First-principles data

Within HSE06, an O vacancy with 2 H atoms added near the interface between HfO2 and GaN(0001) (0.8 Å into amorphous HfO2 from interface 1 (Ga face, (0001), of GaN)) (remark: one site in one model; includes a wider rearrangement of the stack; a lower structure may be missing; not checked against measurements) is found to have a binding energy (positive if bound) relative to 2 free H atoms (charge +2 before and after) of 6.01 eV and a binding energy (positive if bound) relative to 2 free H atoms (Fermi level at mid-gap of GaN) of 6.01 eV.